crystal	symmetry	system	method	theoretical band gap [eV]
SnSi₄Ge₅	No. 119	-1% axial strain in the [110] direction	TPSS	0.20
In₃AlO₆	No. 148	-	DFT-PBEsol	1.60
AlGaIn₂N₄	No. 8	ε = +1.5% along [100], all other strain components zero	HSE06@PBE	1.48
VSTe	No. 164	-	DFT-PBE	0.00